| compound | space group | method | crystal density [g/cm³] | formation energy with respect to competing phases [meV/atom] | cohesive energy per atom [eV/atom] | density of states at the Fermi energy [per eV per atom] |
|---|---|---|---|---|---|---|
| Sc9B | P6322 | DFT (r2SCAN) | 2.92 | 109 | 4.27 | 0.66 |